rev-vdW-DF2 predicts that the reaction TaCp(CO)3* → TaCp(CO)2* + CO* on N-terminated ε-TaN(10-11) (remark: this method missed its lab check; the saddle has no imaginary mode on a rigid slab; an earlier saddle may be higher) has an activation barrier from the adsorbed reactant of 0.23 eV.